PBEsol ΔSCF on r²SCAN+rVV10 geometries gives a C atom (bonded to O and Co, and to 3 Ru of the surface; one of 3 alike) of intact adsorbed Co(CO)3(NO) on (2×2)-O/Ru(0001) (0.25 ML, hcp hollow) (surface concentration Γ = 0.99 nm⁻²) (remark: not checked against measurements) a C 1s BE shift (adsorbate-free surface WF added, ref. C bound to O and Co in Co(CO)3(NO) gas) of -2.94 eV.
GGA-PBEsol gives a 3-atom Ru cluster on α-cristobalite SiO2(101) with 4.9 Cl per nm² (unreacted with the surface) (remark: the same calculation in r2SCAN+rVV10 missed its lab check; rests on an intact structure that is metastable against reacting with the surface) a ΔE(upright or heaped − flat-lying) of 0.00 eV.
PBEsol on HSE06 geometries gives Hg on a lattice site (Hg_Ge) in diamond-cubic Ge (at the measured lattice, charge -1, spin 1/2, about Cs symmetry, nucleus: Ge with 3 Ge at 2.42 to 2.45 Å and 1 Hg at 2.51 Å, 4.1 Å from the atom with the most spin, mean of 2 alike) (remark: probably depends on the cell's size; sensitive to the k-mesh) a local spin population from Voronoi analysis of 0.032 electrons.
ωB97X-D3(BJ) gives the transition structure for formation of PtH(CH2CHCH2) and GeH3CH2CHCH2 via gas-phase ligand exchange of Pt(CH2CHCH2)2 with GeH4 (reaction step 1 of 2 on the singlet potential energy surface) an imaginary frequency ν‡ (absolute value) of 68 1/cm, a length of the additional Pt-Ge bond between the two reactants of 2.83 Å, a Pt-Ge Mayer bond order (extra bond between the reactants) of 0.24 and a total Hirshfeld charge of the reactant 1 fragment of 0.02 e.
r²SCAN gives an O atom (bonded to 1 In and 2 Ga; 3.82 Å from the defect) at interstitial H (charge +1; as a hydroxyl; nearest metals Ga at 2.3 Å, Ga at 2.5 Å, Ga at 2.6 Å, Ga at 3.0 Å and Ga at 3.2 Å) in amorphous oxide of In and Ga in the atomic ratio 1:5 (remark: not checked against measurements; a learned potential made the glass; without the cell's charged background, about 0.2 eV higher per unit of positive charge; with the core hole its sign may differ) an O 1s binding energy shift without final-state effects, relative to the O average in the defect-free film of -0.35 eV and an initial-state O 1s core-level binding energy shift relative to the same atom in the defect-free structure of 0.11 eV.
r²SCAN predicts that cubic CoSi (P2_13) (B20 structure, (001)[100] slip system sheared, remaining stresses relaxed) has a strain energy at 1.4% shear strain of 0.8 meV/atom, a strain energy at 3.5% shear strain of 5.3 meV/atom, a strain energy at 7% shear strain of 21.3 meV/atom, a strain energy at 10.5% shear strain of 47.1 meV/atom, a strain energy at 14% shear strain of 81.1 meV/atom and a strain energy at 17.5% shear strain of 121.1 meV/atom.
RPBE ΔSCF on r²SCAN+rVV10 geometries gives a C atom (bonded to O and Mo; one of 2 alike) of intact adsorbed Mo(CO)6 on clean Ta(110) surface (surface concentration Γ = 0.81 nm⁻²) (remark: its lab check passed, but had no case like this) a C 1s binding energy (referenced to the Fermi level, calibrated to one measured line) of 285.62 eV.
optB88-vdW//rev-vdW-DF2 predicts that CH2CHCH2/NiSi2(111) (Si termination, CH3 precoverage 5.2 nm⁻²) (slab area 1.15 × 10⁻¹⁴ cm² per cell) (remark: the same calculation in rev-vdW-DF2 missed its lab check on clean surfaces) has a formation energy ΔE_f with respect to gaseous CH4 and H2 of 2.52 eV and an adsorption energy relative to that on the clean surface (positive = destabilized) of 0.39 eV.
LAK on r²SCAN geometries predicts that a Ga atom (neighbours O at 1.84, 1.85 and 1.93 Å; H at 1.71 Å; nearest metal Ga at 2.86 Å; 1.71 Å from the defect) at an O vacancy holding two H (charge +2; as one H on metal and a hydroxyl; the missing O was bonded to 2 Ga and 1 Zn; nearest metals Ga at 1.9 Å, Ga at 1.9 Å, Ga at 3.5 Å, Zn at 3.8 Å and Ga at 3.8 Å) in amorphous oxide of Ga and Zn in the atomic ratio 1:1 (remark: such values missed their lab check; a learned potential made the glass; includes a lasting rearrangement of the glass) has a ⁷¹Ga quadrupole coupling C_Q (eQV_zz/h) of -21.7 MHz and an asymmetry parameter η of the electric field gradient tensor of 0.63.
r²SCAN+rVV10 gives Ti(OiPr)4 adsorbed on W(110), with half a layer of O in threefold hollows (2×1) (not dissociated, surface concentration 0.59E14 cm-2) a d_min(O_ads-W_surf) of 2.12 Å, a d_min(Ti_ads-O_surf) of 2.10 Å, a maximum adsorption-induced Ti–O bond length change of 0.197 Å, a maximum adsorption-induced C–O bond length change of 0.055 Å and a maximum adsorption-induced C–H bond length change of 0.024 Å.
r²SCAN+rVV10//rev-vdW-DF2 predicts that CH3O(ad) on an Ir(211) slab preloaded with 1.6 acac ligands per nm² (1.82 nm² cell, acac: acetylacetonate) (remark: the same calculation in rev-vdW-DF2 missed its lab check on clean surfaces; the layer has a lower arrangement that the search missed; the search may have missed a lower arrangement of the layer) has a formation energy referenced to gas-phase CH4, H2O and H2 of 0.31 eV.
r²SCAN predicts that an In atom (bonded to 6 O; 3.68 Å from the defect) at an O vacancy (charge +2; the missing O was bonded to 3 In; nearest metals In at 2.2 Å, In at 2.4 Å, In at 2.6 Å, In at 3.0 Å and In at 3.4 Å) in amorphous In2O3 (remark: not checked against measurements; a learned potential made the glass; without the cell's charged background, about 0.2 eV higher per unit of positive charge; with the core hole its sign may differ) has an In 1s binding energy shift without final-state effects, relative to the In average in the defect-free film of 0.07 eV and an initial-state In 1s core-level binding energy shift relative to the same atom in the defect-free structure of -0.06 eV.
transition-state theory on PBEsol with r²SCAN+rVV10's prefactor predicts that a single W adatom on Mo(110) with Pd in a quarter of its top layer (remark: not checked against measurements; the added element's arrangement is assumed; the prefactor is assumed, and may be tenfold off) has an exchange rate per path with a surface atom at 25 °C of 0.00040 s⁻¹, an exchange rate per path with a surface atom at 100 °C of 0.56 s⁻¹, an exchange rate per path with a surface atom at 250 °C of 2100 s⁻¹ and an exchange rate per path with a surface atom at 400 °C of 210000 s⁻¹.
RPBE//r²SCAN+rVV10 predicts that the reaction HBr(g) → Br(surface) + 1/2 H2(g) on InP(110) slab, initially bare, with Br surface coverage of 8.2 atoms per square nanometre (periodic surface cell, 1.47 nm² in area) (remark: r2SCAN+rVV10 missed its lab check on metals; a rebuilt layer, which a real surface needn't reach) has a mean ΔE_rxn from zero up to this coverage of -0.56 eV.
HSE06 ΔSCF on r²SCAN+rVV10 geometries predicts that a surface Hf atom (bonded to 4 O, and to N of the adsorbate; 0.7 Å below the adsorbate-free surface's top heavy atom) beside intact adsorbed SiMe2(NMe2)2 on bare (001) surface of monoclinic HfO2 (surface concentration Γ = 0.95 nm⁻²) (remark: its lab check passed, but had no case like this; the surface is metastable, as it has a lower form; its calibration, in a metal, may not carry over; a bond of the surface opens; less sure for a transition metal in a compound) has a Hf 4f7/2 binding energy (referenced to the vacuum level of the adsorbate-free surface, calibrated to one measured line) of 22.26 eV.
r²SCAN gives a S–Sc defect pair (S_C–Sc_Si) in 4H-SiC (4H polytype, charge +1, C3v symmetry, atom: the defect's S, with 3 Si and 1 Sc as neighbours) an ω_E (stiffest axis, all other atoms clamped) of 405 1/cm, a second-highest vibrational wavenumber from the single-atom partial Hessian (all other atoms frozen) of 403 1/cm and a lowest vibrational wavenumber from the single-atom partial Hessian (all other atoms frozen) of 390 1/cm.
HSE gives As on Si's site next to interstitial Si in diamond cubic Si (Fd-3m) (net spin 1 μB at charge 0 and 0 μB at charge -1) (remark: it has rearranged away from the named sites; such energies were too low in their lab check) a vertical photoluminescence energy for electron capture at charge 0 of 0.23 eV, a vertical photoionisation energy for electron release from charge state -1 of 0.49 eV, a vertical photoluminescence energy for hole capture at charge -1 of 0.65 eV and a vertical optical ionization energy, hole to the valence band, initial charge state 0 of 0.91 eV.
r²SCAN ΔSCF on HSE06 geometries predicts that an added F atom (bonded to 1 Si at 1.61 Å; 2.1 Å into the amorphous SiO2 from the interface) at an O vacancy with added 2 F (charge 0; 1.8 Å into the amorphous SiO2 from the interface) in a stack of a-SiO2/a-InGaZnO4 stack (model 2) (remark: atoms' shifts narrowly missed their lab check; one small model of the interface) has a F 1s core-electron binding energy (CEBE) relative to E_v of amorphous InGaZnO4, after one-point calibration to experiment of 684.90 eV.
HISS predicts that O_i point defect near the interface of a-Al2O3 on a-InGaZnO4 (in a-InGaZnO4, 0.5 Å from interface 2, nearest neighbours 1 O + 1 Zn (q = +2) and 1 Al + 2 In + 1 Zn (q = -2)) (remark: one site in one model; includes a wider rearrangement of the stack; not converged with the cell's size; its depth differs with its charge; the same calculation in HSE06 missed its lab check) has a +1/-2 CTL referenced to the VBM of amorphous InGaZnO4 of 2.08 eV.
rev-vdW-DF2 on r²SCAN+rVV10 geometries predicts that the reaction Si-C + HCl → Si-Cl + H-C of one molecule with one Si-C bond in hydrogenated amorphous silicon carbide (SiC:H) with 42% H (modelled as Si40C44H60) (lowest found in a search over such bonds) (remark: the same calculation in r2SCAN+rVV10 missed its lab check on reaction energies; the glass is a bond-switching model) has a ΔE_rxn (vs. free molecule + empty glass, negative = favourable) of -1.54 eV.
r²SCAN+rVV10 predicts that H_1 on clean NiAl(110) has a shortest distance to an Ni atom at the transition state of the lowest-barrier hop of 1.54 Å, a h_TS of the easiest hop (zero at the clean surface's outermost atom) of 1.10 Å, a q_Bader at the saddle point of the easiest hop of -0.47 e and a magnitude of the Hirshfeld atomic spin population N↑ − N↓ of the adatom at the easiest hop's saddle point of 0.00 μB.
HISS predicts that a Hf–W defect pair (Hf_In–W_In) in monoclinic InGaZnO4 (P2/m) (cations ordered, sites In with 6 O at a mean 2.19 Å and In with 6 O at a mean 2.19 Å, net moment 1 μB at charge +3 and 2 μB at charge +2, taken in its metastable configuration at charge +2) (remark: the pair isn't bound at some charges; such values missed their lab check) has a vertical photoionisation energy for electron release from charge state +2 of 2.20 eV and a vertical photoluminescence energy for hole capture at charge +2 of 1.84 eV.
rev-vdW-DF2 with spin-orbit coupling predicts that a parallel bilayer of CdI2-type ZnI2 in AbC AbC stacking (sites lettered from the bottom, anions in capitals) (remark: not checked against measurements) has a VB edge position at Γ relative to E_vac on the upper side of -5.871 eV, a layer 1 contribution to the VBM (layers counted from the bottom) of 50 %, a layer 2 contribution to the VBM (layers counted from the bottom) of 50 %, a conduction band minimum at M relative to the top vacuum level of -4.319 eV, a CBM weight on layer 1 from the bottom of 50 % and a CBM weight on layer 2 from the bottom of 50 %.
HSE06 on r²SCAN geometries predicts that an O atom (bonded to 2 Ga; 1.68 Å from the defect) at interstitial H (charge -1; as a hydroxyl; nearest metals Ga at 2.5 Å, Ga at 2.5 Å, Ga at 2.7 Å, Ga at 3.2 Å and Ga at 3.2 Å) in amorphous Ga2O3 (remark: such values missed their lab check; a learned potential made the glass; metals trap two of the electrons; the sign means little, as η is near 1) has a NQCC C_Q for ¹⁷O of -4.84 MHz.
ωB97M-V/C-PCM//B3LYP-D4 predicts that the aqueous Si(OSiH3)2(OH)-OSiH3 + H3PO4 + H3O⁺ reaction (Si–O cleavage, SiO2 cluster model) (associative reaction path, 1 M etchant as a preformed complex, 3 added explicit waters) (remark: this method missed its lab check) has a relative Gibbs energy of the pre-reactive complex (25 °C, separated reactants as zero) of 40.8 kJ/mol, a Gibbs energy of activation Δ‡G for TS1 measured from the isolated reactants (formation of the Si-O bond, 25 °C) of 72.5 kJ/mol, a ΔG for forming the first intermediate, an adduct, from the separate reactants at 25 °C of 69.3 kJ/mol, a G_rel of the 2nd TS (H transfer, 25 °C, reference: reactants at infinite separation) of 88.7 kJ/mol, a Gibbs free energy change from the separated reactants to the second intermediate, an adduct, at 25 °C of 76.1 kJ/mol and a relative free energy ΔG of the adduct INT3 at 25 °C with the separated reactants as reference of 72.7 kJ/mol.
BEEF-vdW on rescaled rev-vdW-DF2 geometries predicts that F at a subsurface interstitial site of Sc-terminated ScSi(010) (axes c < a < b, the most weakly bound atom of an adsorbed layer of 5.2 F atoms/nm² (3 per cell), with the others left on the surface, most stable site 2.15 to 4.3 Å deep) (remark: the same calculation in rev-vdW-DF2 missed its lab check on pure metals) has an energy relative to the F adatom of 1.40 eV.
harmonic transition-state theory on rev-vdW-DF2 predicts that the H-transfer step from adsorbed CH3N(CH2)CH2 to the Pt(111) surface, CH3N(CH2)CH2* → CH3N(CH)CH2* + H* (remark: this method missed its lab check on barriers) has a log10 of the rate constant of the forward reaction in s⁻¹ at 200 °C of 7.0, a log10 of the rate constant of the forward reaction in s⁻¹ at 300 °C of 8.3, a log10 of the rate constant of the forward reaction in s⁻¹ at 400 °C of 9.2 and a 300 °C reverse rate constant per site at unit coverages, log10(k/s⁻¹) of 5.2.
r²SCAN gives P_Ta in a-Ta40W35Si25 (site-averaged) (remark: not checked against measurements; a learned potential made the glass; only 1 site gave a value; sites were chosen for an easy hop of the host's atom) a barrier to jump into a neighbouring Ta vacancy of 0.34 eV.
r²SCAN on r²SCAN+rVV10 geometries predicts that a free-standing (100) film of 6 cation layers cut from body-centred tetragonal (P42/mnm) ZnO (indexed on a 5.5 × 5.5 × 3.3 Å cell, 2×1 cell, with 2 H2O taken up on each face per 36 Å² cell) (remark: the same calculation in r2SCAN+rVV10 missed its lab check) has a surface formation energy (mean of both faces, relative to the crystal and free H2O at 0 K) of -0.14 J m⁻² and a total-energy change on adsorption per H2O added to the pristine slab (negative if stabilizing) of -1.010 eV.
HSE06 on r²SCAN geometries predicts that an O atom (bonded to 3 Ga; 3.16 Å from the defect) at an O vacancy holding one H (charge +1; as H on metal; the missing O was bonded to 2 Ga and 2 Zn; nearest metals Ga at 1.7 Å, Ga at 2.2 Å, Zn at 2.5 Å, Zn at 2.5 Å and Zn at 2.9 Å) in amorphous Ga-Zn oxide (Ga:Zn = 2:1) (remark: such values missed their lab check; a learned potential made the glass) has a NQCC C_Q for ¹⁷O of 5.94 MHz.
harmonic transition-state theory on rev-vdW-DF2 predicts that dissociation of adsorbed Si3H8 into SiH3SiH2SiH2* and H* on Si-terminated NbSi2(10-12) bearing 7.8 CH3 per nm² (slab area 1.53 × 10⁻¹⁴ cm² per cell) (remark: this method missed its lab check on clean surfaces' barriers; the surface itself rearranges; it may split as it lands; may include a further rebuilding of the surface; getting through the layer probably has a higher barrier) has a log10 of the rate constant of the forward reaction in s⁻¹ at 200 °C of 11.8, a log10 of the rate constant of the forward reaction in s⁻¹ at 300 °C of 11.6 and a log10 of the rate constant of the forward reaction in s⁻¹ at 400 °C of 11.5.
optB86b-vdW on r²SCAN geometries gives Rh_i diffusion in hexagonal VN (P-6m2) (remark: not checked against measurements) a 3D migration barrier of 0.88 eV and a formation energy of the highest transition state for Rh migration, referenced to bulk Rh of 13.09 eV.